{"formula": "CoRh", "sg": "P-3m1", "case": "-0.5% [11-20] uniaxial strain", "xc": "GGA-PBE", "N(E) within ~0.4 eV of EF [states/eV per atom]": 1.239, "largest atomic spin magnetic moment [μ_B]": 1.815, "total energy per atom referenced to zero strain [meV/atom]": 0.333, "σ (uniaxial, tension positive) [GPa]": -1.614}
{"formula": "Al3InN3As", "sg": "P3m1", "case": "+1% (0001) biaxial strain", "xc": "GGA-PBEsol", "strain perpendicular to the (0001) plane [%]": -0.730}
{"formula": "Rh2CuSe4", "sg": "Fd-3m", "xc": "r2SCAN meta-GGA", "volume [Å3/atom]": 19.6}
{"formula": "B3N2P", "sg": "Amm2", "xc": "HSE06@PBE", "calculated band gap [eV]": 1.50}